First-principles data

Crystal	Symmetry	Functional	Remark	Result
NiAs-type RhTe(10-10) on orthorhombic ScAlO3(100)	-	r²SCAN+rVV10	this method failed a lab check: work of separation	work of separation W_sep 0.438 J m⁻²
Au on InGaP2(110)	-	r²SCAN with HSE06 band edges	this method failed a lab check: a barrier's change between two contacts on one III–V crystal; this method failed a lab check: a barrier's change between two nitrides or other such compounds on Si or Ge	Schottky barrier to the conduction band 1.08 eV; Schottky barrier to the valence band 0.654 eV
trigonal HfSe2(0001)/rhombohedral YOF(0001), lattice match 2	-	r²SCAN+rVV10 with HSE06 band edges	-	band offset VBM(HfSe2) − VBM(YOF) 1.58 eV; band offset CBM(HfSe2) − CBM(YOF) -4.08 eV
cubic Cs2PbCl6(111) on cubic CaF2(111)	-	r²SCAN+rVV10	-	work of separation W_sep 0.299 J m⁻²; minimum distance across the interface d_min 3.15 Å; dipole-induced potential shift at the interface -0.261 eV
C2/c Bi2Se3O10(11-1) on F-43m GaSb(110)	-	r²SCAN+rVV10	-	work of separation W_sep 0.498 J m⁻²; minimum distance across the interface d_min 1.95 Å; dipole-induced potential shift at the interface 0.491 eV
orthorhombic OsP2(101) on rock-salt MgO(100)	-	r²SCAN+rVV10	-	work of separation W_sep 0.851 J m⁻²; minimum distance across the interface d_min 2.65 Å; dipole-induced potential shift at the interface 1.58 eV
I-42d AgInSe2(110) on R-3m RbNdS2(10-14), fit 2	-	r²SCAN+rVV10	-	work of separation W_sep 0.545 J m⁻²; minimum distance across the interface d_min 2.52 Å; dipole-induced potential shift at the interface 1.52 eV
Ti2GeC MAX phase	P63/mmc	r2SCAN	-	magnetic moment per atom 0.00 μ_B/atom
cubic AlAs(110) on tetragonal BaSrTi2O6(100) [perovskite (110)]	-	r²SCAN+rVV10	-	work of separation W_sep 1.61 J m⁻²; minimum distance across the interface d_min 1.81 Å; dipole-induced potential shift at the interface 1.87 eV
bcc Na(110) on hexagonal LiPd(10-10), lattice match 2	-	r²SCAN+rVV10	-	minimum distance across the interface d_min 2.73 Å
C2/c Pd5B2(100) on P3121 GeO2(10-10)	-	r²SCAN+rVV10	-	minimum distance across the interface d_min 1.33 Å
Fm-3m Ni(100) on I-42m Cu2CdGeSe4(001)	-	r²SCAN+rVV10 with HSE06 band edges	this method failed a lab check: a barrier's change between two metals on one substrate	Schottky barrier to the conduction band 0.350 eV; Schottky barrier to the valence band 0.478 eV